{"formula": "HfZrO4", "sg": "Pc", "case": "Si on Hf's site next to W on Hf's site, polar orthorhombic phase, Hf and Zr in alternate (001) planes, charge 0, spin 1, about C1 symmetry, nucleus: Zr with 7 O at 2.11 to 2.30 Å, 3.36 Å from the atom with the most spin", "xc": "DFT-HSE06", "remark": "hardly checked against measurements for such a metal; the isotropic part is numerically unsure by about 3 MHz; the isotropic part lacks core polarization", "isotropic ⁹¹Zr hyperfine coupling a [MHz]": -5.64}